DFT results

Li4Ta3NbO12 (R3) | GGA-PBEsol (remark: doubtful) | electron effective mass 1.12 m0
MgGeTi2O6 (R3) | r²SCAN | electron effective mass 2.41 m0
ZnSiO3 (C2/m) | GGA-PBEsol | electron effective mass 0.33 m0
GaS (P-6m2), free-standing 2D crystal, number of layers: 2 | r2SCAN+rVV10 | electron effective mass 0.51 m0